{"compound": "Ni3Pt3Fe2", "space_group": "C2/m, monoclinic", "system": "+1% isotropic strain within the (001) plane", "method": "GGA-PBE", "net magnetic moment μ [μB per atom]": 1.1}
{"compound": "NiInF3", "space_group": "Pm-3m, cubic", "method": "PBE+U", "net magnetic moment μ [μB per atom]": 0.0}
{"compound": "L12 PtFe3", "system": "-1% isotropic strain within the (001) plane", "method": "GGA-PBEsol", "net magnetic moment μ [μB per atom]": 2.1, "lab value": "unstrained PtFe3 (Cu3Au type, Pm-3m): saturation moment per atom 2.24 μB (0 K, ordered state)"}
{"compound": "EuCo2Al9", "space_group": "P6/mmm", "system": "at 15 GPa", "method": "GGA-PBEsol", "net magnetic moment μ [μB per atom]": 0.6}
{"compound": "Mn2Ag2Si2O7", "space_group": "Ama2, orthorhombic", "method": "r²SCAN", "net magnetic moment μ [μB per atom]": 0.0}
{"compound": "CrMn3Te4", "space_group": "C2/m", "method": "r²SCAN", "net magnetic moment μ [μB per atom]": 0.1}
{"compound": "CrCuO2", "space_group": "C2/m, monoclinic", "system": "ε_[001] = +2.4%, uniaxial", "method": "r²SCAN", "net magnetic moment μ [μB per atom]": 0.0}
{"compound": "VHfN2F2", "space_group": "Pm, monoclinic", "system": "sheared by +0.75% between the [100] and [010] axes", "method": "RPBE", "net magnetic moment μ [μB per atom]": 0.2}
{"compound": "GdYBi2", "space_group": "R-3m", "method": "r²SCAN", "net magnetic moment μ [μB per atom]": 1.8}
{"compound": "NiFI", "system": "two-dimensional (2D) nanosheet", "method": "WC", "net magnetic moment μ [μB per atom]": 0.6}
{"compound": "Ni2PtMn", "space_group": "Pmm2, orthorhombic", "system": "-1% isotropic strain within the (001) plane", "method": "GGA-PBEsol", "net magnetic moment μ [μB per atom]": 1.2}
{"compound": "CuNi2Co", "space_group": "R3m, rhombohedral", "method": "r2SCAN+rVV10", "net magnetic moment μ [μB per atom]": 0.8}
{"compound": "L12 Co3Ti", "method": "r²SCAN", "remark": "doubtful", "net magnetic moment μ [μB per atom]": 0.7}
{"compound": "InCoF4", "space_group": "P-43m", "system": "on the lattice of InTiF4", "method": "GGA-PBE", "net magnetic moment μ [μB per atom]": 0.7}
{"compound": "Al2VGe", "space_group": "P4/mmm, tetragonal", "method": "GGA-PBE", "net magnetic moment μ [μB per atom]": 0.3}
{"compound": "B2 MnNi", "space_group": "Pm-3m, cubic", "method": "LDA", "net magnetic moment μ [μB per atom]": 2.0}